DFT results

- KLuS2 [R-3m], (11-20) surface, 6.0 Å film: DFT-r2SCAN valence band maximum below the vacuum level 4.48 eV
- indium monosulfide, P on the S site (P$_{\mathrm{S}}$) in a sheet, 5.56% P doping: DFT-HSE06 valence band maximum below the vacuum level 6.57 eV
- Pb6C4SnGe [C2]: DFT-PBEsol electronic density of states near the Fermi level (within about 0.4 eV) 0.224 states/eV per atom, mixing energy relative to Pb$_3$C$_2$Ge and Pb$_3$C$_2$Sn in the C2221 structure 7.104 meV/atom
- S$_2$Se$_4$Sn$_3$ [Cm]: PBE+D3(BJ) formation energy -0.41 eV atom⁻¹
- NTaV [P4/nmm], (100) surface plane, 4.6 Å thick film: DFT-r2SCAN (remark: doubtful: it includes the strain energy of another functional's geometry) surface formation energy 3.16 J/m^2
- LiPS$_3$ [C2/m]: HSE06@PBE computed largest gap near E$_F$ 2.871 eV, computed HOMO-LUMO energy gap ΔE$_{HL}$ 2.871 eV
- Mo$_3$Se$_2$Te$_6$W [P3m1], Fe on the W site (Fe$_{\mathrm{W}}$), 1 out of 4: rVV10 (remark: doubtful) substitution energy 1.19 eV
- Al$_2$GaN$_4$Y [C2/m]: DFT-r2SCAN cell parameter a 10.19 Å, lattice parameter b 3.057 Å, c lattice constant 5.323 Å, ρ 5.458 g/cm^3, ⟨d$_{NN}$⟩ 2.051 Å, interaxial angle β in the conventional cell 99.79 °
- CrNaSSe [R3m], (11$\bar{2}$0) surface plane, 7.4 Å thick film: DFT-PBE electron affinity 4.03 eV
- YScAl2O6 [R32]: DFT-PBE hole effective mass (harmonic mean over directions) 0.940 m0, highest phonon frequency at q = 0 for the cell used in the calculation 741.1 cm^-1
- BiSeTh [P4/nmm], Lu on the Th site (Lu$_{\mathrm{Th}}$), 1 out of 8: DFT-r2SCAN cell parameter a 4.364 Å, c lattice constant 8.842 Å, average distance from the dopant site to its 9 nearest neighbors 3.205 Å, ΔV/V (per-atom volumes) -0.897 %
- MgZn [C2/m]: DFT-PBE volume per atom 18.2 Å³ per atom